TiAlGa2O6 in R3, rhombohedral
functional: MACE-MPA-0 (machine-learned potential)
shear modulus (Hill average): 80.29 GPa
Young's modulus (Hill average): 210.5 GPa
elastic constant C11: 329.1 GPa
elastic constant C12: 152.8 GPa
elastic constant C13: 115.1 GPa
elastic constant C33: 263.4 GPa

AlIn3P2As2 in Pm
functional: PET-OMat-S (machine-learned potential)
shear modulus (Hill average): 30.90 GPa
Young's modulus (Hill average): 78.61 GPa
energy of mixing from In2PAs and Al2PAs in the Pmn21 structure: 6.512 meV/atom